- Pt5Ni7 in Pmmm, orthorhombic: DFT-r2SCAN (remark: doubtful: it includes the strain energy of another functional's geometry) structural energy difference relative to the P2 form 10.81 meV atom⁻¹